First-principles data

the reaction Ti(CH3C(CH3)O)* → Ti* + CH3C(CH3)O* on Si-terminated C54-TiSi2(111) by harmonic transition-state theory on rev-vdW-DF2 (remark: this method missed its lab check on barriers; the barrier may be too low, as DFT didn't follow the whole path) => log10 of the forward rate coefficient in s⁻¹ at 200 °C -3.5, log10 of the forward rate coefficient in s⁻¹ at 300 °C -0.8, log10 of the forward rate coefficient in s⁻¹ at 400 °C 1.2, log10 kb (s⁻¹ per site, unit coverages) at 300 °C 7.2
gallium arsenide, interstitial F (F_i), charge -1, no free-carrier scattering, 1e20 defects/cm³ by HSE06 (partly with r2SCAN force constants) + T-matrix and Boltzmann transport (remark: the same calculation in r2SCAN missed its lab check on dopants that give free carriers; the defect's scattering is probably a little low) => κph at 300 K for a 20 nm phonon-boundary scattering length 5.75 W/m-K, κph at 300 K for a 100 nm phonon-boundary scattering length 11.4 W/m-K, κph at 300 K for a 1000 nm phonon-boundary scattering length 18.8 W/m-K
h-boron nitride, interstitial Cr (Cr_i), with the pure elements as reservoirs by r2SCAN+rVV10 with HSE06 band edges (remark: a lower state may be missing; not checked against measurements) => ΔHf (EF = E_VBM + Eg/2) 3.59 eV, q minimizing the formation energy E_f(q) at EF = Eg/2 above the VBM 1 e
gas-phase reaction SnCl3 → SnCl2 + Cl by a collision-limit estimate on ωB97M-V//PBE0-D3(BJ) (remark: not checked against measurements) => log10(k∞,max/s⁻¹) at 200 °C -3.9, log10(k∞,max/s⁻¹) at 300 °C -0.3, log10(k∞,max/s⁻¹) at 400 °C 2.1